DFT results

SevenNet-0 (machine-learned potential) predicts that Al23 Ta4 [P6₃/mmc] has an elastic stiffness constant C44 of 22.64 GPa, a Hill-averaged Poisson ratio of 0.371, a vL (polycrystal) of 5.239 km/s, a transverse acoustic velocity vT in polycrystalline form of 2.376 km/s and a ΘD (elastic) of 308.5 K.